{"formula": "YMoSe₃", "sg": "#156", "case": "-0.75% uniaxial strain along [11-20]", "xc": "PBE+D3(BJ)", "volume [Å³ per atom]": 25.6}